First-principles data

## N_i below the Mo/Si-terminated tetragonal MoSi2(110) surface (subsurface interstitial), the most weakly bound atom of an adsorbed layer of 9.3 N atoms/nm² (5 per cell), with the others left on the surface, most stable site up to 2.15 Å deep
BEEF-vdW on rescaled rev-vdW-DF2 geometries results
remark: the same calculation in rev-vdW-DF2 missed its lab check on pure metals; the layer reconstructs the surface, and other reconstructions may be lower; a whole plane shifted sideways, so it may depend on the slab's size; reference state: metastable, as a structure with another adatom moved lies lower
energy relative to the N adatom: -0.76 eV